Computed values

transition-state theory on optB88-vdW//r2SCAN+rVV10 run on surface-hydroxylated (-111)-oriented monoclinic HfO₂ carrying 2.3 terminally bound and 2.3 bridged OH per nm², tricarbonyl(trimethylenemethane)ruthenium adsorbed on a full inhibitor layer of (dimethylamino)trimethylsilane (bound by SiMe3(NMe2) + H* → SiC3H9* + C2H7N; 3.1 per nm²), less one molecule per cell,, cell footprint 1.31 nm² (remark: not checked against measurements; the reference layer relaxed to a lower form; with estimated vibrations) finished: log10 of the rate constant of molecular desorption in s⁻¹ (150 °C) = 11.7
transition-state theory on optB88-vdW//r2SCAN+rVV10 run on bare W(110) surface, Mo(CO)6 adsorbed on a full inhibitor layer of (dimethylamino)dimethyl(octyl)silane (bound by SiMe2(nOct)(NMe2) → SiC11H26N* + CH3*; 1.3 per nm²), less one molecule per cell,, cell footprint 1.48 nm² (remark: not checked against measurements; with estimated vibrations) finished: log10 of the rate constant of molecular desorption in s⁻¹ (150 °C) = 10.6, log10 of the rate constant of molecular desorption in s⁻¹ (250 °C) = 12.4